regular Si-Si bond with added F near the interface of SiO2 on Si(001), 0.2 Å into the amorphous SiO2 from interface 2 by HISS (remark: one site in one model; a metastable level in HSE06; the passivant doesn't stay bonded at the defect; the same calculation in HSE06 missed its lab check) => +1/0 CTL with respect to the VBM of Si 1.07 eV, 0/-1 CTL with respect to the VBM of Si 0.71 eV
interstitial H near the Si4O5N2/Si(001) interface, 1.9 Å into the amorphous Si4O5N2 from interface 2, bonded to 1 N at charge +1, bonded to 1 Si at charge -1 by HISS (remark: one site in one model; its depth differs with its charge; the same calculation in HSE06 missed its lab check) => +1/-1 CTL with respect to the VBM of Si 1.37 eV